Task: estimate the r²SCAN+rVV10 result for a 180° wall with an (100) wall plane in the polar o-phase (Pca2_1) of ZrO2 (with the tetragonal pattern reversed and the polar layers in register, at -1% biaxial strain across the polar axis).
Answer: mean bond length of Zr (inside a domain) 2.151 Å, mean bond length of Zr (at the wall) 2.163 Å and mean bond length of Zr (at the moving wall's transition state) 2.153 Å